Calculations on tetragonal BeMgP4Sn2 (I-42m) with GGA-PBEsol yield a lowest Γ-point phonon frequency excluding acoustic modes (imaginary reported as negative) of 90.01 1/cm.
With DFT-LDA, we obtain for CuGaTeS (Cc) a formation energy of -0.46 eV atom⁻¹.
With GGA-PBEsol, we obtain for tetragonal La2O5Pd2 (P42/m) a lowest Γ-point phonon frequency excluding acoustic modes (imaginary reported as negative) of 98.08 1/cm, an average electronic part of the relative permittivity of 7.490 and a long-wavelength refractive index n_∞ averaged over polarisation directions of 2.737.
With HSE, we obtain for tetragonal Co2NbRu (P4/mmm) (shear strain of +1.5% between the [001] and [110] directions) a lowest Γ-point phonon frequency excluding acoustic modes (imaginary reported as negative) of 178.1 1/cm.
With r²SCAN, we obtain for tetragonal ordered In0.5Ga0.5N (P-4m2) (+1% (100) biaxial strain) a cell parameter along the c axis of 4.846 Å, a calculated density of 6.488 g cm⁻³, a mean nearest-neighbour distance of 2.027 Å, a min. In–1NN distance of 2.152 Å, a largest In–ligand distance in the first coordination shell of 2.156 Å and an out-of-plane strain normal to (100) of -0.648 %.
Calculations on Cd2Hg3S3Se2 (Imm2) (-2.4% biaxial strain in the (001) plane) with r²SCAN yield a lowest Γ-point phonon frequency excluding acoustic modes (imaginary reported as negative) of 14.84 1/cm.
With AM05+U+SOC, we obtain for tetragonal Br2Cl4K2Mn (I4/mmm) a total magnetic moment per atom of 0.34 μB/atom.
Calculations on orthorhombic AgLaPbSeTe2 (Cmcm) with GGA-PBEsol (remark: without LO-TO splitting) yield a highest Γ-point phonon frequency of 152 1/cm.
Calculations on chalcopyrite AgGaS2 (I-42d) (+0.75% uniaxial strain parallel to [001]) with HSE yield a computed band gap of 2.22 eV. Measurements on unstrained AgGaS2 (I-42d) find a band gap of 2.73 eV.
With GGA-PBEsol, we obtain for monoclinic BrHSTl2 (P21/m) an average volume per atom of 25.3 Å³ per atom.
With MS2, we obtain for YCu2Ga3 (P6/mmm) a near-Fermi-level density of states (DOS, window half-width ≈ 0.2 eV) of 0.265 states/eV per atom.
With HISS, we obtain for 2H-NbSe2 (P63/mmc) (+1.5% shear strain between [1-100] and [0001]) a near-Fermi-level density of states (DOS, window half-width ≈ 0.2 eV) of 0.747 states/eV per atom.